First-principles data

## HfPdNiGa (No. 216)
MACE-MPA-0 (machine-learned potential) results
cell volume per atom: 15 Å3/atom

## zinc-blende boron phosphide
DFT-r2SCAN results
effective mass of electrons: 0.30 m_0
experimental value: electron mass = 0.67 m_e (zincblende, 300 K)

## CrRu2ZnGa (No. 59), superlattice with a 2 + 2 repeat
DFT-r2SCAN results
magnetic moment per atom: 0.3 Bohr magnetons per atom

## Ba2Pt2InSnGe4 (P4mm), 1 + 1 superlattice
PET-MAD-S 1.6 (machine-learned potential) results
incompressibility: 75 GPa

## HgCu2SbSe2S2 (No. 42), superlattice with a 1 + 1 repeat
DFT-r2SCAN results
theoretical density: 5.892 g/cm3
average nearest-neighbor distance: 2.399 Å
cell parameter a: 8.038 Å
lattice parameter b: 8.257 Å
lattice parameter c: 11.40 Å
mean interatomic distance between sulfur and its 4 nearest neighbouring atoms: 2.438 Å

## MgZnC (No. 166), superlattice with a 4 + 4 repeat
SevenNet-l3i5 (machine-learned potential) results
G_H: 74.92 GPa
Hill-averaged Young's modulus: 185.4 GPa
Hill-averaged Poisson ratio: 0.237
longitudinal sound velocity v_l (polycrystalline): 6.830 km/s
polycrystalline transverse sound velocity: 4.008 km/s
Debye temperature (elastic): 576.7 K

## CaCoAuSi2 (No. 119)
DFT-PBEsol results
ΔE_f: -0.5 eV/atom

## Y2TaNbO8 (No. 82), superlattice with a 1 + 1 repeat
mBJ results
effective mass of electrons: 3.27 m_0

## Pd2B (No. 58)
DFT-r2SCAN results
Debye temperature (elastic): 320.8 K

## Sc2Ag2Cu2InGa (No. 115), superlattice with a 1 + 1 repeat
DFT-HSE06 results
ΔE_f: -0.3 eV/atom

## Ba2ScBiN6 (No. 123), superlattice with a 1 + 1 repeat
PET-MAD-S 1.6 (machine-learned potential) results
ΔE_f: 0.3 eV/atom

## MoSi2-type Ti2Zn
DFT-PBEsol results
cell volume per atom: 16 Å3/atom

## MoCo2Al3 (P4/mmm)
DFT (LDA) results
remark: doubtful: it includes the strain energy of another functional's geometry
ΔE_f: -0.5 eV/atom

## MnCo3 (P4/mmm)
MACE-MPA-0 (machine-learned potential) results
elastic stiffness constant C44: 132.9 GPa
maximum phonon frequency at Γ (simulation cell): 207.8 cm^-1
Hill-averaged Poisson ratio: 0.363

## CoPdSi2 (No. 11), superlattice with a 1 + 1 repeat
SOGGA results
electronic DOS in a window of about ±0.4 eV centered on the Fermi energy: 0.313 states/eV per atom

## Hg2SnGeP4 (No. 82)
TPSS results
remark: doubtful: it includes the strain energy of another functional's geometry
ΔE_f: 0.1 eV/atom

## Th2CuAgAs2O2 (P-4m2)
SevenNet-l3i5 (machine-learned potential) results
cell volume per atom: 18 Å3/atom

## TiRh2Si (I4/mmm)
PET-OMat-S (machine-learned potential) results
cell volume per atom: 14 Å3/atom

## AuIn2 (No. 140)
vdW-DF-cx results
electronic DOS in a window of about ±0.4 eV centered on the Fermi energy: 0.368 states/eV per atom

## Co4CuAg (No. 123), superlattice with a 1 + 1 repeat
WC results
electronic DOS in a window of about ±0.4 eV centered on the Fermi energy: 0.935 states/eV per atom
spin polarisation near the Fermi level: -57.25 %
maximum atom-resolved spin moment: 1.619 Bohr magnetons
magnetocrystalline anisotropy energy (positive for an easy axis): -0.052 meV per atom
K_MCA (> 0 for an easy axis): -0.712 MJ/m³
m_L (most magnetic element): 0.076 Bohr magnetons

## TiMnCo4Sn2 (No. 129), superlattice with a 2 + 2 repeat
DFT-PBEsol results
theoretical density: 9.043 g/cm3
average nearest-neighbor distance: 2.570 Å
cell parameter a: 4.217 Å
lattice parameter c: 11.89 Å
mean interatomic distance between manganese and its 8 nearest neighbouring atoms: 2.576 Å
mean interatomic distance between titanium and its 8 nearest neighbouring atoms: 2.584 Å

## MoNi3 (No. 221)
SevenNet-l3i5 (machine-learned potential) results
ΔE_f: 0.0 eV/atom

## TaIr5 (Cmmm)
DFT-r2SCAN results
cell volume per atom: 15 Å3/atom

## ScGaNb2O8 (P2), 1 + 1 superlattice
HLE17 results
calculated VBM–CBM gap: 3.3 eV

## RbKCdO2 (No. 107)
DFT-HSE06 results
ΔE_f: -1.1 eV/atom

## ordered Si0.5Ge0.5O2 (No. 82), superlattice with a 1 + 1 repeat
DFT-PBEsol results
effective mass of electrons: 0.55 m_0

## YLu (P-6m2), 3 + 3 superlattice
DFT-r2SCAN results
theoretical density: 7.028 g/cm3
average nearest-neighbor distance: 3.449 Å
cell parameter a: 3.590 Å
lattice parameter c: 16.76 Å
mean interatomic distance between lutetium and its 12 nearest neighbouring atoms: 3.505 Å
mean interatomic distance between yttrium and its 12 nearest neighbouring atoms: 3.563 Å

## ScAlTe2 (No. 187), superlattice with a 2 + 2 repeat
DFT-r2SCAN results
ΔE_f: -0.8 eV/atom

## Pt2Mg3Ag3 (No. 166), superlattice with a 1 + 1 repeat
PET-OMat-S (machine-learned potential) results
incompressibility: 95 GPa

## Mn2FeIr2CoAlGa (No. 115), superlattice with a 2 + 2 repeat
DFT-HSE06 results
calculated VBM–CBM gap: 0.0 eV

## NbCu2 (Fd-3m)
DFT-r2SCAN results
remark: doubtful: a missing or small moment may come from starting with too little spin, or none
magnetic moment per atom: 0.0 Bohr magnetons per atom

## lanthanum lutetium oxide (No. 10), superlattice with a 1 + 1 repeat
DFT-PBEsol results
cell volume per atom: 14 Å3/atom